When the Si jump along O-Si⁴⁺-O around site 1 of the -3.0%-strained Si(001)/SiO₂ interface model B (Si-O-Si bond angles of 123° and 150°) is calculated with r2SCAN (VASP, relaxed), the formation energy referenced to the atom in crystalline Si is 4.43 eV and the reaction energy ΔE for the diffusion step is -0.842 eV.